Computed values

formula; case; method; lower end of the Al–Al bond-length range [angstrom]; largest bonded Al–Al distance [angstrom]; r(Al_surf–C_ads) [angstrom]
pristine Al(111); "surface Al atom (bonded to 9 Al, and to C of the adsorbate; 0.2 Å above the adsorbate-free surface's top heavy atom) beside intact adsorbed acetic acid, surface coverage 0.91 nm⁻²"; r2SCAN+rVV10; 2.76; 3.01; 2.10